Simulation summary

Q: What does DD-r²SCAN give for the Re_Hf defect in baddeleyite-type hafnium(IV) oxide (lowest formation energy configuration for each q) (remark: the supercell may bias an open shell's anisotropy; not checked against measurements)?
A: The algebraically smallest eigenvalue of P_ij, the elastic dipole tensor, in the 0 charge state (positive if the crystal expands) is -7.6 eV, the median of the three elastic dipole tensor eigenvalues for the defect with charge 0 (positive when the crystal tends to expand) is 0.0 eV and the highest principal component of the elastic dipole tensor, P_max (charge state 0, positive for expansion of the host) is 4.3 eV.

Q: What does GGA-PBEsol give for the Zrᵢ defect in c-boron nitride (in the lowest-energy configuration along its migration path) (remark: not checked against measurements)?
A: The min eig(P_ij), elastic dipole tensor, q = +2, E_F − E_VBM = 0 (positive for expansion) is 47.1 eV, the second-largest principal value of the elastic dipole tensor P_ij at q = +2 with the Fermi level at the valence band edge (positive sign for expansion) is 60.5 eV and the maximum eigenvalue of the elastic dipole tensor P_ij for q = +2 and E_F = E_VBM (positive = expansive) is 85.3 eV.

Task: estimate the HSE06 result for Zr_Ga-v_Ga in cubic gallium monoarsenide (in the lowest-energy configuration along its migration path) (remark: a rival form or path lies close; the same calculation in r2SCAN missed its lab check).
Answer: min eig(P_ij), elastic dipole tensor, q = -2, E_F − E_VBM = 0 (positive for expansion) -7.6 eV, second-largest principal value of the elastic dipole tensor P_ij at q = -2 with the Fermi level at the valence band edge (positive sign for expansion) -3.8 eV and maximum eigenvalue of the elastic dipole tensor P_ij for q = -2 and E_F = E_VBM (positive = expansive) -1.9 eV

Q: What does GGA-PBEsol give for S on N's site next to a vacancy of N in β-Si3N4 (P63/m) (in the lowest form on its migration path) (remark: a rival form or path lies close; not checked against measurements)?
A: The min eig(P_ij), elastic dipole tensor, q = +2, E_F − E_VBM = 0 (positive for expansion) is 10.7 eV, the second-largest principal value of the elastic dipole tensor P_ij at q = +2 with the Fermi level at the valence band edge (positive sign for expansion) is 11.6 eV and the maximum eigenvalue of the elastic dipole tensor P_ij for q = +2 and E_F = E_VBM (positive = expansive) is 19.5 eV.

Task: estimate the r²SCAN result for the Rh_Ga defect in hexagonal gallium mononitride (lowest formation energy configuration for each q) (remark: not checked against measurements).
Answer: min eig(P_ij), elastic dipole tensor, q = +1, E_F − E_VBM = 0 (positive for expansion) -0.6 eV, second-largest principal value of the elastic dipole tensor P_ij at q = +1 with the Fermi level at the valence band edge (positive sign for expansion) 3.8 eV and maximum eigenvalue of the elastic dipole tensor P_ij for q = +1 and E_F = E_VBM (positive = expansive) 10.2 eV

Q: What does DD-r²SCAN give for N on Si's site next to interstitial C in diamond cubic Si (Fd-3m) (in its lowest form at each charge)?
A: The min eig(P_ij), elastic dipole tensor, q = -1, E_F − E_VBM = 0 (positive for expansion) is -24.3 eV, the second-largest principal value of the elastic dipole tensor P_ij at q = -1 with the Fermi level at the valence band edge (positive sign for expansion) is -14.2 eV and the maximum eigenvalue of the elastic dipole tensor P_ij for q = -1 and E_F = E_VBM (positive = expansive) is -3.4 eV.

Q: What does RPBE give for the Au_Mo defect in C11b moly disilicide (remark: not checked against measurements)?
A: The minimum principal component of the elastic dipole tensor (positive = expansive) is 4.3 eV, the intermediate eigenvalue of the elastic dipole tensor (positive for lattice expansion) is 10.5 eV and the elastic dipole tensor, max. principal value (> 0 for expansion) is 10.5 eV.

Task: estimate the r²SCAN result for W_Hf-v_Hf in monoclinic hafnium zirconate (HfZrO₄) (Pc, No. 7) (ordered alloy, lowest-energy configuration for each charge state) (remark: not checked against measurements).
Answer: min eig(P_ij), elastic dipole tensor, q = -2, E_F − E_VBM = 0 (positive for expansion) 0.4 eV, second-largest principal value of the elastic dipole tensor P_ij at q = -2 with the Fermi level at the valence band edge (positive sign for expansion) 6.7 eV and maximum eigenvalue of the elastic dipole tensor P_ij for q = -2 and E_F = E_VBM (positive = expansive) 8.0 eV

Task: estimate the HSE06 result for O_C-v_C in 4H-carborundum (P6₃mc, No. 186) (lowest formation energy configuration for each q) (remark: not checked against measurements).
Answer: min eig(P_ij), elastic dipole tensor, q = +2, E_F − E_VBM = 0 (positive for expansion) -16.1 eV, second-largest principal value of the elastic dipole tensor P_ij at q = +2 with the Fermi level at the valence band edge (positive sign for expansion) -7.2 eV and maximum eigenvalue of the elastic dipole tensor P_ij for q = +2 and E_F = E_VBM (positive = expansive) 15.4 eV

Task: estimate the r²SCAN result for In_W-v_W in cubic wolfram (W) (Im3̄m, No. 229) (in the lowest-energy configuration along its migration path) (remark: the same calculation in PBEsol missed its lab check).
Answer: minimum principal component of the elastic dipole tensor (positive = expansive) -10.1 eV, intermediate eigenvalue of the elastic dipole tensor (positive for lattice expansion) -1.7 eV and elastic dipole tensor, max. principal value (> 0 for expansion) -1.7 eV

Task: estimate the r²SCAN result for P_Si-Oᵢ in α-quartz silicon(IV) oxide (lowest formation energy configuration for each q) (remark: not checked against measurements).
Answer: min eig(P_ij), elastic dipole tensor, q = +1, E_F − E_VBM = 0 (positive for expansion) -3.3 eV, second-largest principal value of the elastic dipole tensor P_ij at q = +1 with the Fermi level at the valence band edge (positive sign for expansion) -1.3 eV and maximum eigenvalue of the elastic dipole tensor P_ij for q = +1 and E_F = E_VBM (positive = expansive) 10.4 eV

Task: estimate the DD-r²SCAN result for F_O-Hᵢ in C-type yttrium sesquioxide (lowest formation energy configuration for each q) (remark: the supercell may bias an open shell's anisotropy; not checked against measurements).
Answer: min eig(P_ij), elastic dipole tensor, q = -1, E_F − E_VBM = 0 (positive for expansion) 3.7 eV, second-largest principal value of the elastic dipole tensor P_ij at q = -1 with the Fermi level at the valence band edge (positive sign for expansion) 6.5 eV and maximum eigenvalue of the elastic dipole tensor P_ij for q = -1 and E_F = E_VBM (positive = expansive) 7.4 eV